DFT-PBEsol run on Ba2SrTi3O9 (Cmmm), +3% (001) biaxial strain finished: cell volume per atom = 13 Å^3/atom
PET-OMat-S (machine-learned potential) run on In2Ga3AlAs6 (Cm), uniaxial strain ∥ [100]: -2% finished: total energy per atom referenced to zero strain = 3.188 meV per atom, uniaxial stress σ (positive in tension) = -1.979 GPa
rSCAN run on Co2AgPd (P2/m), ferromagnetic finished: net magnetic moment μ = 1.0 Bohr magnetons per atom
DFT-PBE run on ZnNiBi2 (P-3m1) finished: near-Fermi-level density of states (DOS, window half-width ≈ 0.2 eV) = 0.458 states/eV per atom, mean Fermi speed = 6.235 10⁵ m/s
DFT-PBEsol run on BaAl2SnO6 (I-42m) finished: heat of formation = -2.4 eV atom⁻¹
MACE-MPA-0 (machine-learned potential) run on ordered Hf0.5Zr0.5W2 (F-43m), +1.5% (001) biaxial strain finished: cell volume per atom = 19 Å^3/atom
EAM (force field) run on Ta2W2Mo (Fmm2), uniaxial strain ∥ [001]: -1.6% finished: total energy per atom referenced to zero strain = 3.857 meV per atom, uniaxial stress σ (positive in tension) = -4.619 GPa
DFT (LDA) run on La2Mn2O3Se2 (I4/mmm), -3% uniaxial strain along [100], other dimensions held finished: net magnetic moment μ = 0.0 Bohr magnetons per atom